clean Ta(110) single-crystal surface, ordered monolayer of the thiol C11H22S (R-SH → RS* + ½ H2, R = undec-10-enyl), areal density 5.21 nm⁻², 2-molecule supercell
functional: optB88-vdW on rev-vdW-DF2 geometries
remark: this kind of calculation missed its lab check; such changes were mostly too negative; noisy by about 0.05 eV
change in work function after coating (Δφ): -2.18 eV

hydroxylated ($\bar{1}$11) surface of monoclinic HfO$_2$, with 2.3 terminal and 2.3 bridging OH per square nanometre, ordered monolayer of the silanetriol C12H28O3Si (O-H* + R-Si(OH)3 → O-Si(OH)2R* + H2O, R = dodecyl), areal density 4.58 nm⁻², 2-molecule supercell
functional: rev-vdW-DF2
remark: this kind of calculation missed its lab check; such changes were mostly too negative; the silanes aren't cross-linked
work function change upon coating (vacuum level shift, no band bending): -0.08 eV

bare rutile SnO2(110), ordered monolayer of the carboxylic acid C13H26O2 (R-COOH → RCOO* + H*, R = dodecyl, H* on a surface anion), 3.11 molecules per nm², 2 per cell
functional: BEEF-vdW on rev-vdW-DF2 geometries
remark: this kind of calculation missed its lab check; sensitive to the slab's thickness; such changes were mostly too negative
work function change upon coating (vacuum level shift, no band bending): -1.67 eV

bare TiN(100), ordered monolayer of the alcohol C12H26O (R-OH → RO* + ½ H2, R = dodecyl), 3.2 molecules per nm², 2 per cell
functional: optB88-vdW on rev-vdW-DF2 geometries
remark: this kind of calculation missed its lab check; such changes were mostly too negative; noisy by about 0.05 eV
change in work function after coating (Δφ): 0.12 eV

adsorbate-free GaN(10$\bar{1}$0), ordered monolayer of the carboxylic acid C11H5F17O2 (R-COOH → RCOO* + H*, R = 1H,1H,2H,2H-perfluorodecyl, H* on a surface anion), areal density 2.03 nm⁻², 1-molecule supercell
functional: rev-vdW-DF2
remark: this kind of calculation missed its lab check; such changes were mostly too negative
work function change upon coating (vacuum level shift, no band bending): -0.42 eV

bare wurtzite ZnO(10$\bar{1}$0), ordered monolayer of the phosphonic acid C11H26NO3P (R-PO(OH)2 → RPO3H* + H*, R = 11-aminoundecyl, H* on a surface anion), areal density 3.98 nm⁻², 2-molecule supercell
functional: optB88-vdW on rev-vdW-DF2 geometries
remark: this kind of calculation missed its lab check; such changes were mostly too negative; a proton has passed between the heads, so the equation gives their average form
work function change upon coating (vacuum level shift, no band bending): -0.86 eV

adsorbate-free MgO(100), ordered monolayer of the sulfonic acid C6H6O3S (R-SO3H → RSO3* + H*, R = phenyl, H* on a surface anion), areal density 3.25 nm⁻², 2-molecule supercell
functional: r2SCAN+rVV10 on rev-vdW-DF2 geometries
remark: this kind of calculation missed its lab check; such changes were mostly too negative
work function change upon coating (vacuum level shift, no band bending): -0.45 eV

adsorbate-free RuAl(110), ordered monolayer of the alcohol C12H26O (R-OH → RO* + ½ H2, R = dodecyl), areal density 3.19 nm⁻², 2-molecule supercell
functional: optB88-vdW on rev-vdW-DF2 geometries
remark: this kind of calculation missed its lab check; r2SCAN+rVV10's magnetism here may be an artefact; such changes were mostly too negative; noisy by about 0.05 eV
change in work function after coating (Δφ): -1.64 eV

adsorbate-free NiAl(110), ordered monolayer of the phosphonic acid C10H6F17O3P (R-PO(OH)2 → RPO3H* + ½ H2, R = 1H,1H,2H,2H-perfluorodecyl), areal density 3.46 nm⁻², 2-molecule supercell
functional: BEEF-vdW on rev-vdW-DF2 geometries
remark: this kind of calculation missed its lab check; such changes were mostly too negative
change in work function after coating (Δφ): -0.34 eV

clean Cu(100) single-crystal surface, ordered monolayer of the phosphonic acid C11H23O3P (R-PO(OH)2 → RPO3H* + ½ H2, R = undec-10-enyl), areal density 3.94 nm⁻², 1-molecule supercell
functional: r2SCAN+rVV10 on rev-vdW-DF2 geometries
remark: this kind of calculation missed its lab check; such changes were mostly too negative
change in work function after coating (Δφ): -1.12 eV

clean (001) surface of tetragonal, β-Mo$_2$N-structured W$_2$N, ordered monolayer of the phosphonic acid C6H7O3P (R-PO(OH)2 → RPO3H* + ½ H2, R = phenyl), areal density 3.64 nm⁻², 2-molecule supercell
functional: BEEF-vdW on rev-vdW-DF2 geometries
remark: this kind of calculation missed its lab check; such changes were mostly too negative
change in work function after coating (Δφ): -1.56 eV

clean rutile TiO$_2$(110), ordered monolayer of the thiol C6H6S (R-SH → RS* + H*, R = phenyl, H* on a surface anion), areal density 2.61 nm⁻², 1-molecule supercell
functional: BEEF-vdW on rev-vdW-DF2 geometries
remark: this kind of calculation missed its lab check; sensitive to the slab's thickness; such changes were mostly too negative
work function change upon coating (vacuum level shift, no band bending): -0.48 eV

Si(110):H (1 H per topmost Si), ordered monolayer of the alkene C20H40 (Si-H* + R-CH=CH2 → Si-CH2CH2R*, R = octadecyl), areal density 4.79 nm⁻², 2-molecule supercell
functional: optB88-vdW on rev-vdW-DF2 geometries
remark: this kind of calculation missed its lab check; such changes were mostly too negative
work function change upon coating (vacuum level shift, no band bending): -0.72 eV

bare Pt(111), ordered monolayer of the alcohol C12H26O (R-OH → RO* + ½ H2, R = dodecyl), 3.75 molecules per nm², 1 per cell
functional: optB88-vdW on rev-vdW-DF2 geometries
remark: this kind of calculation missed its lab check; such changes were mostly too negative; noisy by about 0.05 eV
change in work function after coating (Δφ): -1.07 eV

bare CoSi2(111), ending in a Si-Co-Si trilayer, ordered monolayer of the thiol C8H18S (R-SH → RS* + ½ H2, R = octyl), 3.28 molecules per nm², 2 per cell
functional: rev-vdW-DF2
remark: this kind of calculation missed its lab check; such changes were mostly too negative
change in work function after coating (Δφ): -1.59 eV

bare Al(111), ordered monolayer of the phosphonic acid C7H9O3P (R-PO(OH)2 → RPO3H* + ½ H2, R = benzyl), 4.84 molecules per nm², 2 per cell
functional: BEEF-vdW on rev-vdW-DF2 geometries
remark: this kind of calculation missed its lab check; such changes were mostly too negative; a thicker slab binds a little more weakly
change in work function after coating (Δφ): -1.62 eV

bare tetragonal SrTiO3(001), SrO-ended, ordered monolayer of the amine C6H7N (R-NH2 → RNH2*, R = phenyl), areal density 3.3 nm⁻², 1-molecule supercell
functional: optB88-vdW on rev-vdW-DF2 geometries
remark: this kind of calculation missed its lab check; such changes were mostly too negative
work function change upon coating (vacuum level shift, no band bending): 0.27 eV

clean Ir(111) single-crystal surface, ordered monolayer of the amine C8H19N (R-NH2 → RNH2*, R = octyl), areal density 5.24 nm⁻², 1-molecule supercell
functional: optB88-vdW on rev-vdW-DF2 geometries
remark: this kind of calculation missed its lab check; such changes were mostly too negative; noisy by about 0.05 eV
change in work function after coating (Δφ): -3.65 eV

4H-SiC(0001), with one OH on each top Si atom, ordered monolayer of the silanetriol C6H7F9O3Si (O-H* + R-Si(OH)3 → O-Si(OH)2R* + H2O, R = 1H,1H,2H,2H-perfluorohexyl), areal density 3.49 nm⁻², 2-molecule supercell
functional: r2SCAN+rVV10 on rev-vdW-DF2 geometries
remark: this kind of calculation missed its lab check; on the hexagonally stacked one of this polytype's two terraces; such changes were mostly too negative; the silanes aren't cross-linked; the uncoated slab has two close forms, which differ in work function
work function change upon coating (vacuum level shift, no band bending): 1.42 eV

clean Au(111) single-crystal surface, ordered monolayer of the carboxylic acid C7H5F9O2 (R-COOH → RCOO* + ½ H2, R = 1H,1H,2H,2H-perfluorohexyl), areal density 3.43 nm⁻², 1-molecule supercell
functional: rev-vdW-DF2
remark: this kind of calculation missed its lab check; such changes were mostly too negative; without the herringbone reconstruction
change in work function after coating (Δφ): 1.00 eV

adsorbate-free AlN(10$\bar{1}$0), ordered monolayer of the thiol C10H5F17S (R-SH → RS* + H*, R = 1H,1H,2H,2H-perfluorodecyl, H* on a surface anion), areal density 3.24 nm⁻², 1-molecule supercell
functional: r2SCAN+rVV10 on rev-vdW-DF2 geometries
remark: this kind of calculation missed its lab check; such changes were mostly too negative
work function change upon coating (vacuum level shift, no band bending): 0.68 eV

clean W(110) single-crystal surface, ordered monolayer of the carboxylic acid C12H22O2 (R-COOH → RCOO* + ½ H2, R = undec-10-enyl), areal density 3.54 nm⁻², 1-molecule supercell
functional: rev-vdW-DF2
remark: this kind of calculation missed its lab check; such changes were mostly too negative; a carboxylate has bent over, and binds through its carbon too
change in work function after coating (Δφ): -0.90 eV